Within r²SCAN+U, the NiLa<sub>2</sub>O<sub>3</sub>F<sub>2</sub>(110) surface (#66) (terminated by La over F and, on the other side, terminated by F over Ni) is found to have an avg. surface energy γ<sub>s</sub> of 1.11 J/m², a filled surface-state level above E<sub>v</sub> of 0.49 eV, a lowest empty surface level below the bottom of the conduction band of 0.58 eV and an average isotropic surface stress (positive = tensile) of 0.3 N/m.
Within r2SCAN, the (103) surface of Sr4V3O10 (I4/mmm) (ending in Sr over O and VO and, on the other side, ending in O over SrO) is found to have an avg. surface energy γ<sub>s</sub> of 1.40 J/m² and an average isotropic surface stress (positive = tensile) of 0.0 N/m.
The (001) surface of MnSeO3 (P21/c) (ending in O over Se and, on the other side, ending in MnO over O) was studied in r²SCAN+U, where its avg. surface energy γ<sub>s</sub> equals 0.41 J/m², its filled surface-state level above E<sub>v</sub> equals 0.25 eV, its lowest empty surface level below the bottom of the conduction band equals 0.32 eV and its average isotropic surface stress (positive = tensile) equals -0.1 N/m.
Within r2SCAN, the Pt<sub>3</sub>Ni<sub>3</sub>Mn<sub>2</sub>(010) surface (#47) (terminated by Mn<sub>2</sub>NiPt over Ni<sub>2</sub>Pt<sub>2</sub> and, on the other side, terminated by Ni<sub>2</sub>Pt<sub>2</sub> over Mn<sub>2</sub>NiPt) is found to have an avg. surface energy γ<sub>s</sub> of 2.23 J/m² and an average isotropic surface stress (positive = tensile) of 1.6 N/m.
Within r2SCAN, the Rh<sub>4</sub>LaBa(110) surface (#216) (terminated by 2 Rh over BaLaRh<sub>2</sub> and, on the other side, terminated by BaLaRh<sub>2</sub> over 2 Rh) is found to have an avg. surface energy γ<sub>s</sub> of 1.36 J/m² and an average isotropic surface stress (positive = tensile) of 1.6 N/m.
the AlGa<sub>4</sub>Au<sub>3</sub>La<sub>2</sub>(001) surface (#115) (terminated by Au over 2 Ga and, on the other side, terminated by La over Ga) was studied in r2SCAN, where its avg. surface energy γ<sub>s</sub> equals 1.37 J/m² and its average isotropic surface stress (positive = tensile) equals 0.7 N/m.
Within r2SCAN, the FeTaAs(100) surface (#62) (terminated by Ta over Ta and, on the other side, terminated by Fe over As) is found to have an avg. surface energy γ<sub>s</sub> of 1.88 J/m² and an average isotropic surface stress (positive = tensile) of 0.4 N/m.
Within r2SCAN, the Pt<sub>2</sub>SrGe<sub>2</sub>(001) surface (#129) (terminated by Sr over Pt and, on the other side, terminated by Ge over 2 Pt) is found to have an avg. surface energy γ<sub>s</sub> of 1.05 J/m² and an average isotropic surface stress (positive = tensile) of 0.2 N/m.
the Mg<sub>24</sub>Ho<sub>5</sub>(100) surface (#217) (terminated by Ho over 2 Mg and, on the other side, terminated by 2 Mg over 4 Mg) was studied in r2SCAN, where its avg. surface energy γ<sub>s</sub> equals 0.90 J/m² and its average isotropic surface stress (positive = tensile) equals 0.4 N/m.
the Zr<sub>5</sub>Si<sub>2</sub>Te(110) surface (#140) (terminated by half a plane of Zr over Zr<sub>2</sub>Te<sub>2</sub> and, on the other side, terminated by half a plane of Zr over Si) was studied in r2SCAN, where its avg. surface energy γ<sub>s</sub> equals 1.93 J/m² and its average isotropic surface stress (positive = tensile) equals 1.9 N/m.
The (011) surface of ErCoC2 (Amm2) (ending in half a plane of Er over C and, on the other side, ending in half a plane of Er over Co) was studied in r2SCAN, where its avg. surface energy γ<sub>s</sub> equals 2.67 J/m² and its average isotropic surface stress (positive = tensile) equals -0.8 N/m.
the CrMnGeO<sub>6</sub>(100) surface (#102) (terminated by 3 O over MnCrGe) was studied in r²SCAN+U, where its avg. surface energy γ<sub>s</sub> equals 1.32 J/m², its filled surface-state level above E<sub>v</sub> equals 0.53 eV and its average isotropic surface stress (positive = tensile) equals 1.5 N/m.